At the r2SCAN level, the (110) facet of Hf2Si in No. 62 shows an electron work function of 3.90 eV.